HSE12s predicts that Ta$_2$V$_3$Cr (No. 166) has a calculated E$_g$ of 0.00 eV. DFT-r2SCAN predicts that ordered Ga$_{0.5}$Al$_{0.5}$As$_{0.75}$Sb$_{0.25}$ (No. 5) ((001)-plane biaxial strain: -3%) has a calculated E$_g$ of 1.15 eV.